Simulation summary

Sc3Zn3O in Fd-3m, (100) surface, ending in half a plane of Sc over Sc | r2SCAN | work function Φ: 3.20 eV
BaNiO2 in Cmcm | r2SCAN with HSE06 band edges (remark: only lower bounds) | p-type pinning level above the valence band edge: -2.09 eV | EC − EF at the n-type dopability limit: 0.75 eV
MgSnSb2 in I-42d, Mg on Sn's site, in the growth that favours it most | r2SCAN+rVV10 with HSE06 band edges (remark: further charges may be stable) | E_form at the VBM (q = -1): 1.75 eV | E_form at the VBM (q = -2): 2.04 eV
GaIn3O6 in Ia-3, Ga vacancy, growth conditions most conducive to defect formation | r2SCAN with HSE06 band edges (remark: further charges may be stable) | formation energy for EF in the middle of the band gap: 6.08 eV
S5Y2Zr in Pnma | r2SCAN | formation energy: -2.18 eV atom⁻¹
ScVTe2O8 in P21/c | HSE06 | computed monolayer band gap: 4.62 eV
Cu2Te3Zr in C2/m, Tb dopant on a Cu site, 4i, frac. coords. 0.05 0 0.15, growth conditions minimizing the defect's E_form | r2SCAN+rVV10 with HSE06 band edges (remark: further charges may be stable) | formation energy for EF in the middle of the band gap: 2.48 eV
Sc5Si3 in P6_3/mcm, (10-11) surface, top layer half a plane of Sc, then Si, Sc, ScSi, Sc, Si and 2 Sc | r2SCAN | displacement of surface scandium atoms away from the middle of the slab: -0.26 Å